Relaxed structures from a DFT study of these cases:
- a 2-atom Sb cluster on monolayer 1T-PtSe2
- a single Sb adatom on monolayer 1T-PtSe2
- a 3-atom Sb cluster on monolayer 1T-PtSe2
- a 4-atom Sb cluster on monolayer 1T-PtSe2
- a 5-atom Sb cluster on monolayer 1T-PtSe2
- a 6-atom Sb cluster on monolayer 1T-PtSe2

They can include metastable forms and reference structures, such as a clean host or a free molecule. Learned potentials proposed many of the starting structures, and made any amorphous part.

A slab (Pt16Sb4Se32), relaxed in r2SCAN+rVV10:
52
Lattice="14.7368 0 0 7.3684 12.7624 0 0 0 21.2" pbc="T T F"
Se 3.689 2.13 1.989
Se 7.358 2.126 2.026
Se 11.074 2.105 1.971
Se 14.742 2.124 1.957
Se 5.521 5.309 2.026
Se 9.207 5.316 2.013
Se 12.895 5.331 2.002
Se 16.589 5.333 2.015
Se 7.36 8.538 1.97
Se 11.064 8.502 2.001
Se 14.74 8.51 2.019
Se 18.417 8.497 2.021
Se 9.21 11.705 1.956
Se 12.913 11.7 2.015
Se 16.567 11.701 2.021
Se 20.267 11.701 1.963
Pt 0.002 0.001 3.29
Pt 9.22 3.185 3.319
Pt 12.901 3.187 3.297
Pt 16.574 3.188 3.306
Pt 7.369 6.393 3.318
Pt 11.054 6.382 3.341
Pt 14.738 6.383 3.339
Pt 9.21 9.579 3.297
Pt 12.897 9.572 3.338
Pt 16.58 9.572 3.345
Pt 20.265 9.586 3.31
Pt 11.048 12.759 3.306
Pt 18.434 12.757 3.311
Pt 7.367 0.003 3.362
Pt 5.504 3.178 3.352
Pt 3.686 6.379 3.363
Se 1.834 1.058 4.621
Se 12.907 1.063 4.625
Se 11.066 4.235 4.642
Se 14.733 4.242 4.64
Se 9.201 7.466 4.642
Se 7.374 10.646 4.625
Se 11.04 10.638 4.639
Se 5.499 1.048 4.673
Se 9.229 1.082 4.664
Se 3.658 4.238 4.673
Se 7.328 4.23 4.691
Se 12.897 7.446 4.668
Se 16.576 7.446 4.676
Se 5.552 7.452 4.664
Se 14.737 10.632 4.676
Se 18.433 10.642 4.653
Sb 7.561 2.682 7.202
Sb 6.104 5.212 7.207
Sb 9.83 4.072 7.945
Sb 8.447 6.471 7.949

A slab (Pt16Sb4Se32), relaxed in r2SCAN+rVV10:
52
Lattice="14.7368 0 0 7.3684 12.7624 0 0 0 21.2" pbc="T T F"
Se 3.684 2.128 2.008
Se 7.365 2.142 1.994
Se 11.058 2.127 2.009
Se 14.734 2.125 2.013
Se 5.526 5.316 2.001
Se 9.213 5.319 2
Se 12.894 5.314 2.009
Se 16.58 5.316 2.007
Se 7.369 8.51 1.999
Se 11.037 8.498 1.993
Se 14.738 8.5 1.987
Se 18.435 8.5 1.993
Se 9.207 11.701 2.009
Se 12.889 11.705 1.988
Se 16.585 11.703 1.988
Se 20.266 11.702 2.008
Pt 0 0 3.341
Pt 3.684 0 3.33
Pt 7.369 0.002 3.308
Pt 11.052 -0.001 3.331
Pt 1.842 3.19 3.333
Pt 5.527 3.193 3.331
Pt 9.21 3.192 3.323
Pt 12.895 3.191 3.34
Pt 3.687 6.381 3.328
Pt 7.369 6.382 3.322
Pt 11.051 6.38 3.331
Pt 14.737 6.381 3.329
Pt 5.528 9.571 3.327
Pt 9.209 9.57 3.328
Pt 12.892 9.57 3.302
Pt 16.581 9.57 3.305
Se 5.534 1.06 4.648
Se 9.203 1.064 4.648
Se 12.894 7.455 4.648
Se 16.581 7.453 4.647
Se 11.059 10.629 4.647
Se 14.735 10.633 4.61
Se 18.415 10.628 4.648
Se 1.846 1.064 4.662
Se 12.89 1.062 4.663
Se 3.683 4.255 4.658
Se 7.371 4.257 4.651
Se 11.048 4.253 4.659
Se 14.739 4.258 4.662
Se 5.529 7.444 4.651
Se 9.207 7.444 4.653
Se 7.368 10.631 4.66
Sb 14.764 9.019 7.971
Sb 13.347 11.461 7.971
Sb 16.171 11.467 7.952
Sb 14.776 10.658 10.285

A slab (Pt16Sb4Se32), relaxed in r2SCAN+rVV10:
52
Lattice="14.7368 0 0 7.3684 12.7624 0 0 0 21.2" pbc="T T F"
Se 3.681 2.129 1.992
Se 7.372 2.13 1.992
Se 11.054 2.128 2.006
Se 14.735 2.13 2.006
Se 5.527 5.33 1.995
Se 9.213 5.319 2.006
Se 12.895 5.318 2.009
Se 16.576 5.318 2.005
Se 7.366 8.509 2.001
Se 11.053 8.506 2.006
Se 14.736 8.506 2.006
Se 18.424 8.511 2
Se 9.2 11.692 1.994
Se 12.894 11.695 1.992
Se 16.591 11.694 1.995
Se 20.261 11.696 2.001
Pt 7.371 -0.001 3.311
Pt 11.054 -0.001 3.328
Pt 14.735 -0.001 3.324
Pt 1.843 3.19 3.328
Pt 5.526 3.193 3.312
Pt 9.21 3.19 3.328
Pt 12.894 3.191 3.335
Pt 3.684 6.384 3.324
Pt 7.369 6.383 3.326
Pt 11.053 6.381 3.335
Pt 14.737 6.381 3.335
Pt 5.527 9.572 3.331
Pt 9.209 9.57 3.326
Pt 12.895 9.572 3.328
Pt 16.581 9.571 3.325
Pt 11.05 12.761 3.312
Se 1.843 1.059 4.648
Se 5.526 1.063 4.617
Se 9.207 1.06 4.649
Se 3.689 4.255 4.648
Se 7.364 4.254 4.649
Se 11.05 10.639 4.649
Se 14.74 10.639 4.648
Se 12.896 1.062 4.657
Se 11.05 4.253 4.659
Se 14.739 4.252 4.658
Se 5.526 7.443 4.653
Se 9.209 7.445 4.657
Se 12.895 7.448 4.658
Se 16.581 7.446 4.656
Se 7.37 10.637 4.653
Se 18.42 10.636 4.653
Sb 4.112 0.251 8.016
Sb 6.935 0.253 8.024
Sb 5.522 2.696 8.02
Sb 5.516 1.067 10.338

A slab (Pt16Sb4Se32), relaxed in PBEsol:
52
Lattice="14.8016 0 0 7.4008 12.8186 0 0 0 21.2933" pbc="T T F"
Se 3.685 2.128 2.013
Se 7.391 2.125 2.038
Se 11.134 2.099 2.023
Se 14.807 2.134 1.998
Se 5.536 5.338 2.038
Se 9.269 5.352 2.034
Se 7.385 8.592 2.023
Se 20.349 11.748 2.025
Se 9.251 11.757 1.997
Se 12.948 5.356 2.06
Se 16.66 5.359 2.06
Se 11.113 8.536 2.06
Se 18.502 8.54 2.083
Se 14.809 8.55 2.073
Se 12.971 11.749 2.06
Se 16.647 11.753 2.083
Pt 0.002 0.001 3.299
Pt 5.521 3.187 3.325
Pt 9.26 3.206 3.301
Pt 12.958 3.198 3.32
Pt 16.647 3.201 3.318
Pt 7.406 6.417 3.301
Pt 9.249 9.623 3.32
Pt 20.355 9.632 3.346
Pt 11.096 12.816 3.317
Pt 18.519 12.812 3.347
Pt 7.399 0.007 3.376
Pt 3.705 6.404 3.376
Pt 11.103 6.41 3.376
Pt 14.804 6.411 3.361
Pt 12.954 9.615 3.361
Pt 16.654 9.615 3.377
Se 1.841 1.063 4.599
Se 5.529 1.07 4.646
Se 12.975 1.066 4.62
Se 7.346 4.241 4.619
Se 11.098 4.242 4.632
Se 3.691 4.253 4.646
Se 14.801 4.259 4.628
Se 9.223 7.49 4.632
Se 7.411 10.704 4.62
Se 11.089 10.689 4.628
Se 9.249 1.12 4.652
Se 5.595 7.45 4.652
Se 12.96 7.483 4.667
Se 16.653 7.473 4.668
Se 14.798 10.685 4.668
Se 18.51 10.687 4.665
Sb 7.59 2.679 7.025
Sb 6.115 5.235 7.027
Sb 9.857 4.089 7.71
Sb 8.472 6.489 7.712

A slab (Pt16Sb4Se32), relaxed in rev-vdW-DF2:
52
Lattice="14.8747 0 0 7.4374 12.8819 0 0 0 21.3984" pbc="T T F"
Se 3.712 2.143 2.008
Se 7.426 2.14 2.034
Se 11.185 2.115 2.006
Se 14.88 2.142 1.987
Se 5.567 5.361 2.034
Se 9.304 5.372 2.027
Se 13.018 5.379 2.037
Se 16.741 5.384 2.044
Se 7.424 8.629 2.006
Se 11.167 8.584 2.037
Se 9.295 11.815 1.986
Se 13.033 11.807 2.044
Se 20.455 11.81 2.003
Se 14.88 8.591 2.055
Se 18.591 8.581 2.06
Se 16.727 11.81 2.06
Pt 0.002 0.001 3.322
Pt 9.306 3.218 3.331
Pt 13.022 3.214 3.335
Pt 16.729 3.217 3.336
Pt 7.44 6.45 3.33
Pt 9.295 9.671 3.335
Pt 11.151 12.879 3.336
Pt 7.436 0.005 3.391
Pt 5.552 3.205 3.36
Pt 3.723 6.437 3.391
Pt 11.158 6.442 3.377
Pt 14.876 6.442 3.376
Pt 13.017 9.662 3.376
Pt 16.735 9.662 3.388
Pt 20.455 9.679 3.353
Pt 18.61 12.875 3.353
Se 1.851 1.069 4.654
Se 5.554 1.067 4.697
Se 9.304 1.11 4.697
Se 13.033 1.071 4.668
Se 3.701 4.277 4.697
Se 7.39 4.266 4.687
Se 11.16 4.272 4.673
Se 14.873 4.281 4.677
Se 5.613 7.502 4.697
Se 9.28 7.529 4.673
Se 13.018 7.516 4.707
Se 16.735 7.512 4.713
Se 11.143 10.74 4.676
Se 14.873 10.737 4.713
Se 18.603 10.74 4.703
Se 7.444 10.751 4.668
Sb 7.657 2.703 7.179
Sb 6.17 5.283 7.182
Sb 9.938 4.116 7.876
Sb 8.537 6.546 7.878

A slab (Pt16Sb4Se32), relaxed in PBEsol:
52
Lattice="14.8016 0 0 7.4008 12.8186 0 0 0 21.2933" pbc="T T F"
Se 7.401 2.158 2.036
Se 5.551 5.341 2.047
Se 9.251 5.341 2.047
Se 7.401 8.546 2.047
Se 11.082 8.535 2.035
Se 14.802 8.538 2.028
Se 18.521 8.535 2.036
Se 12.945 11.754 2.029
Se 16.658 11.754 2.029
Se 3.7 2.137 2.053
Se 11.102 2.136 2.053
Se 14.802 2.136 2.054
Se 12.952 5.34 2.053
Se 16.652 5.34 2.053
Se 9.25 11.751 2.053
Se 20.353 11.751 2.053
Pt 0 0 3.35
Pt 3.702 -0.001 3.345
Pt 7.401 0.004 3.314
Pt 11.099 -0.001 3.346
Pt 1.85 3.205 3.349
Pt 5.551 3.207 3.345
Pt 9.251 3.207 3.345
Pt 12.952 3.205 3.35
Pt 3.702 6.408 3.345
Pt 7.401 6.409 3.342
Pt 11.1 6.408 3.345
Pt 14.802 6.412 3.345
Pt 5.553 9.613 3.345
Pt 9.249 9.613 3.345
Pt 12.948 9.612 3.313
Pt 16.655 9.612 3.314
Se 1.853 1.067 4.644
Se 5.561 1.062 4.635
Se 9.24 1.063 4.635
Se 12.949 1.067 4.644
Se 3.7 4.273 4.645
Se 7.401 4.275 4.64
Se 11.101 4.273 4.645
Se 14.802 4.276 4.644
Se 5.552 7.477 4.64
Se 9.25 7.477 4.64
Se 12.951 7.49 4.634
Se 16.652 7.49 4.634
Se 7.401 10.682 4.645
Se 11.112 10.676 4.634
Se 14.801 10.682 4.593
Se 18.492 10.675 4.635
Sb 16.236 11.514 7.749
Sb 14.828 9.064 7.769
Sb 13.411 11.508 7.769
Sb 14.841 10.704 10.087

A slab (Pt16Sb4Se32), relaxed in rev-vdW-DF2:
52
Lattice="14.8747 0 0 7.4374 12.8819 0 0 0 21.3984" pbc="T T F"
Se 3.718 2.147 2.038
Se 11.16 2.147 2.038
Se 14.873 2.146 2.042
Se 7.436 2.167 2.02
Se 5.578 5.367 2.031
Se 9.297 5.369 2.03
Se 13.015 5.365 2.038
Se 16.734 5.366 2.038
Se 7.438 8.587 2.03
Se 11.137 8.576 2.02
Se 14.876 8.58 2.015
Se 18.61 8.577 2.02
Se 9.294 11.81 2.038
Se 13.009 11.814 2.015
Se 16.74 11.812 2.015
Se 20.455 11.811 2.038
Pt 7.438 0.004 3.334
Pt 13.011 9.659 3.33
Pt 16.738 9.659 3.333
Pt 0 0 3.37
Pt 3.72 -0.001 3.362
Pt 11.154 -0.001 3.363
Pt 1.859 3.22 3.366
Pt 5.578 3.223 3.361
Pt 9.296 3.223 3.357
Pt 13.016 3.221 3.37
Pt 3.721 6.44 3.361
Pt 7.437 6.441 3.358
Pt 11.154 6.44 3.362
Pt 14.874 6.442 3.362
Pt 5.58 9.66 3.358
Pt 9.295 9.66 3.36
Se 14.873 10.734 4.637
Se 1.863 1.073 4.695
Se 5.587 1.071 4.682
Se 9.287 1.073 4.681
Se 13.011 1.071 4.696
Se 3.719 4.294 4.693
Se 7.439 4.295 4.686
Se 11.153 4.293 4.693
Se 14.876 4.298 4.695
Se 5.58 7.515 4.687
Se 9.295 7.514 4.687
Se 13.013 7.526 4.681
Se 16.736 7.524 4.682
Se 7.437 10.732 4.693
Se 11.164 10.727 4.681
Se 18.587 10.727 4.681
Sb 14.898 9.1 7.904
Sb 13.468 11.567 7.904
Sb 16.319 11.572 7.886
Sb 14.91 10.755 10.238

A slab (Pt16Sb5Se32, net moment 1 μB), relaxed in r2SCAN+rVV10:
53
Lattice="14.7368 0 0 7.3684 12.7624 0 0 0 21.2" pbc="T T F"
Se 14.656 8.452 1.921
Se 3.687 2.133 2.005
Se 7.364 2.123 2
Se 11.052 2.116 2.008
Se 14.74 2.126 2.015
Se 5.519 5.321 2.012
Se 9.194 5.324 1.987
Se 12.884 5.309 1.979
Se 16.587 5.32 2.007
Se 7.349 8.506 1.997
Se 11.049 8.484 1.951
Se 18.424 8.528 2.034
Se 9.207 11.71 1.995
Se 12.898 11.702 1.984
Se 16.609 11.697 2.031
Se 20.274 11.712 2.031
Pt 0.015 0.007 3.349
Pt 3.69 -0.001 3.319
Pt 1.847 3.196 3.335
Pt 5.527 3.191 3.334
Pt 9.207 3.196 3.314
Pt 12.894 3.193 3.329
Pt 7.364 6.384 3.331
Pt 11.045 6.376 3.305
Pt 14.724 6.374 3.308
Pt 18.418 6.388 3.343
Pt 16.54 9.547 3.308
Pt 9.217 9.566 3.291
Pt 12.879 9.559 3.284
Pt 14.738 12.757 3.325
Pt 11.074 0.021 3.368
Pt 5.55 9.581 3.355
Se 11.049 4.257 4.645
Se 12.884 7.443 4.623
Se 16.55 7.441 4.646
Se 9.218 7.452 4.633
Se 11.054 10.625 4.626
Se 14.709 10.607 4.622
Se 1.861 1.068 4.662
Se 5.529 1.057 4.652
Se 9.2 1.084 4.652
Se 12.919 1.079 4.696
Se 3.687 4.257 4.663
Se 7.373 4.256 4.652
Se 14.735 4.259 4.654
Se 5.528 7.449 4.672
Se 7.413 10.635 4.661
Se 18.487 10.672 4.714
Sb 19.719 11.175 7.142
Sb 10.683 0.571 7.931
Sb 15.722 11.684 7.987
Sb 17.637 9.6 8.335
Sb 17.431 11.724 10.247

A slab (Pt16Sb5Se32, net moment 1 μB), relaxed in r2SCAN+rVV10:
53
Lattice="14.7368 0 0 7.3684 12.7624 0 0 0 21.2" pbc="T T F"
Se 12.877 5.42 1.918
Se 14.722 8.528 1.948
Se 3.687 2.128 2.002
Se 7.377 2.13 2.017
Se 11.07 2.117 2.037
Se 14.716 2.107 2.021
Se 5.532 5.314 2.009
Se 9.206 5.307 2.013
Se 16.582 5.312 1.98
Se 7.362 8.508 2.023
Se 11.049 8.514 1.976
Se 18.435 8.507 2.001
Se 9.206 11.702 2.003
Se 12.902 11.712 1.991
Se 16.588 11.715 1.999
Se 20.266 11.678 2.027
Pt 3.689 0.001 3.323
Pt 7.372 0.001 3.332
Pt 5.528 3.19 3.334
Pt 9.219 3.189 3.349
Pt 12.894 3.233 3.307
Pt 16.574 3.19 3.319
Pt 3.681 6.376 3.321
Pt 7.37 6.376 3.341
Pt 11.051 6.395 3.311
Pt 14.731 6.404 3.276
Pt 9.213 9.573 3.329
Pt 12.892 9.579 3.301
Pt 16.57 9.568 3.294
Pt 7.378 12.735 3.349
Pt 5.523 9.56 3.358
Pt 18.42 12.739 3.353
Se 3.676 4.254 4.649
Se 11.068 4.284 4.649
Se 14.729 4.291 4.608
Se 16.566 7.446 4.624
Se 12.901 7.457 4.62
Se 11.057 10.634 4.644
Se 14.737 10.624 4.634
Se 12.906 0.967 4.708
Se 1.853 1.065 4.655
Se 5.528 1.06 4.655
Se 9.215 1.058 4.675
Se 7.369 4.251 4.667
Se 5.519 7.427 4.667
Se 9.218 7.445 4.658
Se 7.374 10.623 4.693
Se 18.39 10.601 4.663
Sb 20.137 12.324 7.107
Sb 14.129 3.34 8.002
Sb 0.44 0.684 8.139
Sb 11.611 1.991 8.113
Sb 13.513 1.728 10.254

A slab (Pt16Sb5Se32, net moment 1 μB), relaxed in r2SCAN+rVV10:
53
Lattice="14.7368 0 0 7.3684 12.7624 0 0 0 21.2" pbc="T T F"
Se 3.775 2.076 1.925
Se 7.388 2.128 1.981
Se 11.072 2.139 2.013
Se 14.724 2.156 2.04
Se 5.522 5.319 2.003
Se 9.21 5.318 2.017
Se 12.88 5.32 2.037
Se 16.557 5.308 2.033
Se 7.363 8.506 2.003
Se 11.042 8.502 1.995
Se 14.743 8.494 1.986
Se 18.422 8.498 2.003
Se 9.207 11.698 1.987
Se 12.905 11.713 1.951
Se 16.578 11.687 1.974
Se 20.268 11.696 1.994
Pt 0.003 0.001 3.324
Pt 1.885 3.164 3.31
Pt 5.541 3.182 3.309
Pt 9.211 3.189 3.334
Pt 3.681 6.375 3.338
Pt 7.363 6.382 3.334
Pt 11.041 6.392 3.349
Pt 5.524 9.57 3.328
Pt 9.207 9.575 3.324
Pt 12.896 9.579 3.29
Pt 16.578 9.569 3.317
Pt 11.066 12.757 3.296
Pt 14.743 12.76 3.299
Pt 18.418 12.756 3.308
Pt 12.87 3.202 3.384
Pt 14.717 6.404 3.355
Se 1.875 1.05 4.634
Se 5.537 1.054 4.626
Se 9.21 1.054 4.645
Se 3.7 4.231 4.644
Se 11.062 10.64 4.631
Se 14.729 10.638 4.624
Se 18.414 10.637 4.642
Se 12.881 1.033 4.651
Se 7.365 4.25 4.656
Se 11.025 4.272 4.704
Se 14.678 4.31 4.726
Se 5.523 7.446 4.661
Se 9.199 7.456 4.664
Se 12.874 7.483 4.665
Se 16.578 7.45 4.664
Se 7.37 10.639 4.652
Sb 13.727 5.128 7.184
Sb 14.653 1.173 7.824
Sb 12.294 2.785 7.945
Sb 15.942 3.678 8.299
Sb 14.1 2.605 10.205

A slab (Pt16Sb5Se32, net moment 1 μB), relaxed in r2SCAN+rVV10:
53
Lattice="14.7368 0 0 7.3684 12.7624 0 0 0 21.2" pbc="T T F"
Se 3.678 2.123 2.013
Se 7.362 2.134 1.969
Se 11.047 2.138 1.956
Se 14.749 2.125 2.004
Se 5.519 5.322 2.007
Se 9.197 5.324 1.969
Se 12.873 5.308 1.972
Se 16.592 5.312 2.018
Se 7.366 8.515 2.014
Se 11.055 8.51 2.009
Se 14.74 8.509 2.015
Se 18.426 8.495 2.023
Se 9.216 11.695 2.015
Se 12.896 11.7 2.01
Se 16.576 11.73 1.971
Se 20.27 11.687 2.004
Pt 7.373 0.018 3.312
Pt 11.052 0.013 3.298
Pt 1.844 3.187 3.348
Pt 5.527 3.189 3.321
Pt 9.208 3.195 3.292
Pt 12.887 3.187 3.302
Pt 7.367 6.382 3.325
Pt 11.041 6.371 3.309
Pt 14.723 6.362 3.314
Pt 9.213 9.57 3.341
Pt 12.894 9.573 3.347
Pt 16.587 9.597 3.317
Pt 7.37 12.76 3.333
Pt 11.055 12.76 3.341
Pt 3.694 6.37 3.359
Pt 5.528 9.57 3.35
Se 9.218 1.082 4.628
Se 12.886 1.068 4.638
Se 7.377 4.249 4.638
Se 11.042 4.243 4.628
Se 12.886 7.415 4.644
Se 14.76 10.66 4.647
Se 18.419 10.661 4.649
Se 1.841 1.057 4.667
Se 5.536 1.068 4.653
Se 3.697 4.239 4.676
Se 14.718 4.244 4.652
Se 5.538 7.439 4.679
Se 9.212 7.434 4.652
Se 16.573 7.431 4.659
Se 7.372 10.638 4.667
Se 11.053 10.634 4.672
Sb 16.303 6.125 7.337
Sb 17.658 8.604 7.433
Sb 13.661 6.613 7.792
Sb 15.75 10.502 7.802
Sb 13.443 9.228 8.492

A slab (Pt16Sb5Se32, net moment 1 μB), relaxed in r2SCAN+rVV10:
53
Lattice="14.7368 0 0 7.3684 12.7624 0 0 0 21.2" pbc="T T F"
Se 3.683 2.14 1.97
Se 7.372 2.138 1.969
Se 11.055 2.129 1.99
Se 14.734 2.122 1.992
Se 5.538 5.323 1.981
Se 9.208 5.319 1.992
Se 12.871 5.308 1.988
Se 16.603 5.311 1.977
Se 7.369 8.508 2.007
Se 11.057 8.499 2.029
Se 14.732 8.538 2.029
Se 18.416 8.501 2.022
Se 9.21 11.686 2.005
Se 12.897 11.703 2
Se 16.578 11.702 2.007
Se 20.259 11.689 2.009
Pt 3.683 0.008 3.311
Pt 7.367 0.015 3.317
Pt 11.052 0.001 3.328
Pt 1.846 3.187 3.31
Pt 5.528 3.192 3.301
Pt 9.21 3.188 3.313
Pt 12.893 3.185 3.323
Pt 3.701 6.361 3.328
Pt 7.37 6.381 3.326
Pt 11.037 6.359 3.341
Pt 14.74 6.359 3.298
Pt 5.525 9.568 3.34
Pt 9.211 9.569 3.344
Pt 7.368 12.759 3.326
Pt 12.889 9.607 3.364
Pt 16.58 9.598 3.361
Se 1.845 1.068 4.64
Se 5.524 1.079 4.636
Se 9.207 1.072 4.647
Se 3.692 4.234 4.644
Se 7.366 4.247 4.64
Se 14.742 4.244 4.638
Se 12.913 7.414 4.63
Se 16.567 7.418 4.631
Se 12.896 1.063 4.65
Se 11.046 4.232 4.658
Se 5.533 7.435 4.661
Se 9.203 7.436 4.668
Se 7.367 10.637 4.66
Se 11.032 10.669 4.67
Se 14.733 10.685 4.683
Se 18.435 10.652 4.675
Sb 13.242 6.818 7.423
Sb 16.057 6.978 7.513
Sb 12.245 9.335 7.917
Sb 14.387 10.973 8.035
Sb 16.711 9.561 8.056

A slab (Pt16Sb5Se32, net moment 1 μB), relaxed in r2SCAN+rVV10:
53
Lattice="14.7368 0 0 7.3684 12.7624 0 0 0 21.2" pbc="T T F"
Se 9.209 11.793 1.916
Se 3.682 2.144 1.955
Se 7.381 2.127 2.011
Se 11.04 2.127 2.012
Se 14.741 2.142 1.953
Se 5.534 5.329 2
Se 9.21 5.298 2.034
Se 12.886 5.328 1.999
Se 16.579 5.334 1.985
Se 7.389 8.495 2.041
Se 11.031 8.493 2.037
Se 14.734 8.51 2.007
Se 18.424 8.511 2.009
Se 12.899 11.689 1.993
Se 16.579 11.693 2.008
Se 20.257 11.688 1.997
Pt 3.682 0.018 3.286
Pt 14.739 0.018 3.286
Pt 5.52 3.189 3.309
Pt 12.901 3.189 3.309
Pt 16.579 3.197 3.291
Pt 3.684 6.382 3.326
Pt 14.737 6.381 3.324
Pt 5.531 9.572 3.338
Pt 9.211 9.62 3.318
Pt 12.89 9.572 3.335
Pt 16.579 9.57 3.335
Pt 14.735 12.757 3.328
Pt 18.423 12.757 3.33
Pt 9.21 3.178 3.363
Pt 7.362 6.356 3.361
Pt 11.058 6.356 3.36
Se 1.842 1.075 4.612
Se 5.515 1.064 4.636
Se 12.907 1.064 4.638
Se 3.679 4.246 4.634
Se 14.742 4.246 4.633
Se 7.373 10.678 4.635
Se 11.048 10.676 4.632
Se 9.21 1.044 4.669
Se 7.343 4.226 4.679
Se 11.077 4.228 4.678
Se 9.212 7.345 4.723
Se 5.519 7.442 4.669
Se 12.903 7.442 4.666
Se 16.578 7.439 4.654
Se 14.734 10.634 4.657
Se 18.423 10.634 4.66
Sb 9.217 5.932 7.097
Sb 9.227 9.954 7.841
Sb 7.323 7.839 8.096
Sb 11.12 7.828 8.097
Sb 9.223 8.379 10.19

A slab (Pt16Sb5Se32, net moment 1 μB), relaxed in r2SCAN+rVV10:
53
Lattice="14.7368 0 0 7.3684 12.7624 0 0 0 21.2" pbc="T T F"
Se 12.887 5.414 1.91
Se 14.724 8.525 1.944
Se 3.687 2.127 2.004
Se 7.376 2.132 2.015
Se 11.069 2.111 2.037
Se 14.72 2.103 2.027
Se 5.531 5.311 2.007
Se 9.207 5.308 2.004
Se 16.585 5.309 1.981
Se 7.362 8.508 2.021
Se 11.045 8.528 1.97
Se 18.437 8.508 2.001
Se 9.204 11.703 2.009
Se 12.899 11.717 1.99
Se 16.587 11.717 1.998
Se 20.264 11.681 2.037
Pt 3.686 0.001 3.327
Pt 7.371 0.003 3.331
Pt 5.528 3.189 3.336
Pt 9.219 3.191 3.344
Pt 12.895 3.233 3.303
Pt 16.576 3.19 3.324
Pt 3.682 6.376 3.32
Pt 7.37 6.375 3.336
Pt 11.054 6.398 3.296
Pt 14.733 6.4 3.274
Pt 9.215 9.57 3.329
Pt 12.894 9.58 3.296
Pt 16.57 9.568 3.292
Pt 5.524 9.558 3.362
Pt 7.373 12.738 3.365
Pt 18.415 12.739 3.362
Se 11.069 4.286 4.639
Se 14.729 4.291 4.612
Se 16.566 7.446 4.623
Se 12.9 7.455 4.611
Se 11.06 10.632 4.646
Se 14.736 10.625 4.63
Se 12.897 0.978 4.722
Se 1.853 1.066 4.662
Se 5.527 1.059 4.658
Se 9.209 1.063 4.676
Se 3.678 4.255 4.652
Se 7.37 4.252 4.665
Se 5.521 7.424 4.668
Se 9.22 7.441 4.653
Se 7.381 10.613 4.693
Se 18.387 10.598 4.666
Sb 20.152 12.324 7.11
Sb 14.075 3.344 8.04
Sb 0.44 0.711 8.147
Sb 11.588 1.947 8.167
Sb 13.514 1.706 10.285

A slab (Pt16Sb5Se32), relaxed in PBEsol:
53
Lattice="14.8016 0 0 7.4008 12.8186 0 0 0 21.2933" pbc="T T F"
Se 7.389 2.15 2.01
Se 11.092 2.142 2.005
Se 5.551 5.341 2.043
Se 9.234 5.347 2.014
Se 12.877 5.298 1.995
Se 16.678 5.328 2.036
Se 18.525 8.53 2.037
Se 14.788 8.554 2.03
Se 16.654 11.836 1.994
Se 3.694 2.129 2.066
Se 14.812 2.135 2.064
Se 11.108 8.545 2.078
Se 7.402 8.556 2.068
Se 9.259 11.745 2.076
Se 12.956 11.744 2.077
Se 20.358 11.742 2.066
Pt 7.41 0.034 3.331
Pt 11.101 0.014 3.332
Pt 5.55 3.207 3.34
Pt 9.244 3.209 3.304
Pt 12.94 3.197 3.332
Pt 7.398 6.409 3.342
Pt 11.076 6.385 3.335
Pt 14.774 6.375 3.267
Pt 16.666 9.654 3.268
Pt 1.856 3.205 3.367
Pt 3.718 6.399 3.354
Pt 5.552 9.609 3.37
Pt 9.255 9.611 3.373
Pt 12.953 9.613 3.389
Pt 7.404 12.817 3.363
Pt 11.106 12.815 3.371
Se 5.562 1.08 4.649
Se 9.259 1.098 4.622
Se 12.947 1.071 4.644
Se 7.408 4.268 4.624
Se 11.08 4.251 4.623
Se 14.795 4.293 4.626
Se 12.966 7.413 4.615
Se 16.654 7.474 4.604
Se 14.864 10.704 4.615
Se 18.479 10.678 4.627
Se 1.852 1.067 4.662
Se 3.708 4.274 4.663
Se 5.551 7.47 4.665
Se 9.245 7.463 4.652
Se 7.403 10.682 4.663
Se 11.099 10.683 4.68
Sb 16.278 6.043 7.091
Sb 17.707 8.528 7.097
Sb 13.632 6.686 7.491
Sb 15.817 10.488 7.493
Sb 13.569 9.251 8.39

A slab (Pt16Sb5Se32), relaxed in rev-vdW-DF2:
53
Lattice="14.8747 0 0 7.4374 12.8819 0 0 0 21.3984" pbc="T T F"
Se 14.887 2.145 2.046
Se 7.424 2.162 1.995
Se 11.145 2.151 1.985
Se 12.955 5.33 1.983
Se 5.573 5.37 2.036
Se 9.278 5.37 1.994
Se 16.757 5.361 2.037
Se 11.159 8.587 2.049
Se 14.87 8.59 2.025
Se 18.613 8.572 2.037
Se 20.462 11.799 2.046
Se 16.735 11.88 1.981
Se 3.712 2.142 2.051
Se 7.439 8.596 2.05
Se 9.304 11.805 2.058
Se 13.016 11.807 2.05
Pt 7.444 0.03 3.341
Pt 11.156 0.013 3.343
Pt 9.29 3.223 3.319
Pt 13.003 3.212 3.342
Pt 11.134 6.419 3.341
Pt 14.847 6.41 3.307
Pt 16.749 9.698 3.305
Pt 1.865 3.221 3.385
Pt 5.578 3.222 3.359
Pt 3.736 6.433 3.387
Pt 7.437 6.44 3.358
Pt 5.582 9.658 3.386
Pt 9.302 9.659 3.383
Pt 13.017 9.661 3.389
Pt 7.441 12.88 3.378
Pt 11.16 12.879 3.385
Se 1.861 1.072 4.711
Se 5.591 1.081 4.694
Se 9.303 1.098 4.664
Se 13.008 1.077 4.687
Se 3.729 4.289 4.715
Se 7.446 4.289 4.673
Se 11.136 4.275 4.665
Se 14.861 4.302 4.676
Se 5.59 7.509 4.715
Se 9.297 7.499 4.692
Se 13.016 7.46 4.662
Se 16.734 7.518 4.675
Se 7.442 10.736 4.709
Se 11.158 10.734 4.719
Se 18.579 10.741 4.676
Se 14.922 10.758 4.66
Sb 16.317 6.041 7.257
Sb 17.754 8.539 7.261
Sb 13.655 6.679 7.667
Sb 15.871 10.529 7.679
Sb 13.556 9.299 8.48
